Calculated properties

We ran DFT (LDA) on tetragonal CaCdO2 (space group P4/mmm) and found that its volume is 13 Å³ per atom. We ran DFT-PBEsol on CaHN (space group I4mm) and found that its volume is 11 Å³ per atom. When orthorhombic As3Cd2CsMg2 (space group Pmmm) is calculated with DFT-PBEsol, the bulk modulus is 30 GPa. When hexagonal C3Si2Ti (space group P63mc) (uniaxial strain ε = +1% along [0001]) is calculated with DFT-HSE06, the calculated smallest direct gap is 2.276 eV. We ran DFT (LDA) on cubic NbPtTl (space group F-43m) and found that its hole mass (harmonic mean over directions) is 0.200 m_e. When tetragonal Sn2V5Zr (space group P-4m2) is calculated with DFT-HSE06, the calculated band gap is 0.0 eV. We ran MS-PBEl on hexagonal Au3InSn2 (space group P-6m2) (remark: doubtful: it relaxed to a cell whose proportions differ from the given one's by over 8%) and found that its energy of formation is 0.0 eV per atom. When tetragonal Co2MgMn (space group P4/mmm) ((001)-plane biaxial strain: -2.25%) is calculated with DFT-r2SCAN, the volume is 12 Å³ per atom. We ran DFT-PBEsol on monoclinic BaCaLaNbO6 (space group Cm) and found that its highest zone-centre vibration of the computed cell is 743.1 cm⁻¹. We ran DD-r2SCANH on α-GeTe (space group R3m) and found that its calculated band gap is 0.7 eV. In the lab, it shows an optical gap of 0.5 eV. When monoclinic AlZn3 (space group C2/m) ((010)-plane biaxial strain: -1%) is calculated with SevenNet-0 (machine-learned potential), the volume is 16 Å³ per atom. We ran PET-MAD-S 1.6 (machine-learned potential) on trigonal CsKSSe (space group P3m1) and found that its bulk modulus is 16 GPa.